Calculated properties

[r²SCAN+rVV10] BaGa2SiTe6 (space group I222, No. 23): formation energy = -0.64 eV per atom
[r²SCAN+rVV10] Rb2Si12Yb5 (space group P-4m2, No. 115): formation energy = -0.45 eV per atom
[optB86b-vdW] I2La2Ru (space group R-3m, No. 166): formation energy = -0.88 eV per atom
[r2SCAN] PbO2 (lead dioxide) (space group Pnma, No. 62): formation energy = -0.90 eV per atom; vs measured: PbO2 (tetragonal, P42/mnm): formation enthalpy = -276.6 kJ/mol (293 K)